1. AuGaS2 (R-3m): PET-OMAD-S (machine-learned potential) B0 76 GPa